Calculated properties

compound	symmetry	system	theory	formation energy [eV per atom]	experiment
GeTeSe	P21/m	-	rev-vdW-DF2	-0.10	-
Mg2(BO3)(OH)	P21	-	r²SCAN+rVV10	-2.52	-
Y3ThFe6Rh2Ge8	Cm	-	r2SCAN meta-GGA	-0.54	-
SrTiC	P21/m	-	r2SCAN meta-GGA	-0.57	-
LaYIrO5	C2/m	-	r2SCAN meta-GGA	-2.69	-
Ni2Au	P-3	-	r2SCAN meta-GGA	0.03	-
TiNb3S6	Cmc21	-	DFT (PBEsol)	-1.34	-
Au2(O2)F6	P-1	-	r²SCAN+rVV10	-0.94	-
LiAlMo4O8	Pmc21	-	r²SCAN+U	-2.20	-
CuIn2WO4	P4/nmm	-	r2SCAN meta-GGA	-1.28	-
VPd6Sn	P4/mmm	-	r2SCAN meta-GGA	-0.39	-
Cu2NiHfO6	R3	-	r²SCAN+U	-1.59	-
BiRh3S6	P21	-	r²SCAN+rVV10	-0.56	-
HfPdSi	Pnma	-	r2SCAN meta-GGA	-0.98	-
Be4SiC3	I-4m2	-	r2SCAN meta-GGA	-0.16	-
TlRuO4	P1	-	r2SCAN meta-GGA	-0.92	-
AgGaSnO2	P1	-	r²SCAN+rVV10	-1.30	-
Zr3NbWMoB2N4	Amm2	-	r2SCAN meta-GGA	-1.32	-
Fe4Rh3Pd	P4/mmm	-	r2SCAN meta-GGA	-0.17	-
simple hexagonal tin	-	no spin	r²SCAN+rVV10	0.08	Sn (gray, Fd-3m): formation enthalpy -2.1 kJ/mol (298 K, relative to white Sn)
titanium	Ibam	no spin	r2SCAN meta-GGA	0.01	-
Nb3Co5B2	P4/mbm	-	r2SCAN meta-GGA	-0.31	-
Li5Fe4Co2As6	Pmm2	-	r2SCAN meta-GGA	-0.36	-
Ta2Mn3Ge	P-3m1	-	r2SCAN meta-GGA	-0.09	-